Calculated properties

crystal  space group  functional  result
V2MnSn3Si3  C2  DFT (PBEsol)  Si–neighbour distance averaged over the 10 closest atoms 2.750 Å; Sn–neighbour distance averaged over the 10 closest atoms 2.761 Å
Mo4Al3SiGe4  Imm2  r2SCAN meta-GGA  Si–neighbour distance averaged over the 10 closest atoms 2.700 Å
Mo4AlSi3Ge4  Imm2  r2SCAN meta-GGA  Si–neighbour distance averaged over the 10 closest atoms 2.676 Å
Fe2Sc4Si3Ge  Cm  r2SCAN meta-GGA  Si–neighbour distance averaged over the 10 closest atoms 2.654 Å; Ge–neighbour distance averaged over the 10 closest atoms 2.679 Å